| Crystal | Case | Functional | Remark | Electronic energy of reaction [eV] | Reaction free energy at 200 °C with each gas at 1 bar [eV] | Reaction free energy at 300 °C with each gas at 1 bar [eV] | Reaction free energy at 400 °C with each gas at 1 bar [eV] |
|---|---|---|---|---|---|---|---|
| TiSi$_{2}$(s) deposition via Ti(CH$_{3}$CH(CH$_{3}$)O)4(g) + 4 SiH$_{2}$I$_{2}$(g) → TiSi$_{2}$(s) + 2 SiI$_{4}$(g) + 4 CH$_{3}$C(CH$_{3}$)O(g) + 6 H$_{2}$(g) | - | rev-vdW-DF2 | this method missed its lab check, putting depositions too far uphill | 5.16 | 0.00 | -0.91 | -1.82 |
| reaction Ru(hfac)2(CO)2(g) + 5/2 CH3OH(g) + 6 O2(g) → Ru(s) + 6 CO2(g) + 17/2 CO(g) + 12 HF(g) | hfac: hexafluoroacetylacetonate | r²SCAN+rVV10//rev-vdW-DF2 | this method missed its lab check, putting depositions too far uphill | -17.98 | -31.14 | -33.68 | -36.21 |
| reaction WCl$_{5}$(gas) + 5/2 H$_{2}$O(gas) ⟶ W(solid) + 5/4 O$_{2}$(gas) + 5 HCl(gas) | - | RPBE//rev-vdW-DF2 | this method missed its lab check, putting depositions too far uphill | 6.44 | 4.34 | 4.00 | 3.66 |
| the reaction Co(EtCp)2(g) + 5 CH3OH(g) → Co(s) + 7 C2H4(g) + 5 HCHO(g) | - | RPBE//rev-vdW-DF2 | this method missed its lab check, putting depositions too far uphill | 5.82 | 0.39 | -0.57 | -1.51 |